First-principles data

Calculations on MgWSe₄ in No. 13 with DFT-PBEsol (remark: without LO-TO splitting) yield a highest-frequency Γ mode without LO–TO splitting of 268 cm⁻¹.
Calculations on SrMn₂Bi₂ in No. 164 (at the lattice parameters of CaMn₂Bi₂) with DFT-PBEsol (remark: without LO-TO splitting) yield a highest-frequency Γ mode without LO–TO splitting of 207 cm⁻¹.
Calculations on CdScAu₂Si₂ in No. 187 with PET-OMAD-S (machine-learned potential) (remark: without LO-TO splitting) yield a highest-frequency Γ mode without LO–TO splitting of 327 cm⁻¹.
With DFT-HSE06, we obtain for In₄NAs₃ in No. 38 (biaxially strained by -0.75% in the (001) plane) (remark: without LO-TO splitting) a highest-frequency Γ mode without LO–TO splitting of 448 cm⁻¹.
Calculations on RbAgMgCl₄ in No. 107 with PET-OMat-S (machine-learned potential) (remark: without LO-TO splitting) yield a highest-frequency Γ mode without LO–TO splitting of 350 cm⁻¹.
With DFT-r2SCAN, we obtain for ordered Ga₀.₅Al₀.₅P in No. 166 (remark: without LO-TO splitting) a highest-frequency Γ mode without LO–TO splitting of 469 cm⁻¹.
With PET-MAD-S 1.6 (machine-learned potential), we obtain for Cs3AuI2 in I4/mmm (on the lattice of Rb3AuI2) (remark: without LO-TO splitting) a highest-frequency Γ mode without LO–TO splitting of 98 cm⁻¹.
With DFT-r2SCAN, we obtain for ZnGa₂Te₄ in No. 111 (at the lattice parameters of ZnAl₂Te₄) (remark: without LO-TO splitting) a highest-frequency Γ mode without LO–TO splitting of 227 cm⁻¹.